DFT results

* Al4 As3 Sb1 (P-43m), missing As atom (VAs): r2SCAN+rVV10 with HSE06 band edges transition level ε(−/+) measured from the VBM 0.64 eV, transition level ε(−/+) measured down from the CBM 0.72 eV
* Bi2 O6 Sr1 (P-31m), (0001) surface plane, terminated by half a plane of Sr, with 3 O beneath, from the bulk band edges: HSE06 conduction band minimum below the vacuum level 3.8 eV
* wurtzite GaN (P63mc), W replacing Ga (WGa): r2SCAN with HSE06 band edges (remark: further charges may be stable) number of unpaired electrons (q = +3) 0.00, number of unpaired electrons (q = +2) 1, number of unpaired electrons (q = +1) 2
* A15 Nb3Si (Pm-3n), (100) surface plane, Nb-terminated, with Nb2Si beneath and, on the other side, Nb2Si-terminated, with Nb beneath: r2SCAN average surface energy 2.28 J/m², directionally averaged mean tensile surface stress f 2.5 N/m
* m-HfO2, Sn replacing Hf complexed with an interstitial N atom (Sn_Hf–N_i): PBE0 (remark: N_i(-3) can rearrange into a lower defect; the host may rearrange around N_i(-3); N_i can rearrange into a lower defect) Eb (energy cost of separating the pair) for Sn_Hf^{×} + N_i′′′ → (Sn_Hf-N_i)′′′ 0.17 eV
* MgScGaO4 (Imma), Li on Mg's site: r2SCAN with HSE06 band edges (remark: further charges may be stable) acceptor ionization energy (−/0) 1.35 eV, transition level ε(−/0) measured down from the CBM 3.43 eV
* stannite Cu2CdSnS4, Sn-on-Cu antisite (SnCu): r2SCAN with HSE06 band edges (remark: further charges may be stable) transition level ε(2+/3+) measured from the VBM 0.04 eV, transition level ε(2+/3+) measured down from the CBM 1.02 eV, transition level ε(+/2+) measured from the VBM 0.23 eV, transition level ε(+/2+) measured down from the CBM 0.84 eV, transition level ε(0/+) measured from the VBM 1.05 eV, donor ionization energy (0/+) 0.01 eV
* RbF·H2O (Pnma), (100) surface plane, O-terminated, with 2 H beneath, from the bulk band edges: HSE06 E_vac − E_VBM 9.1 eV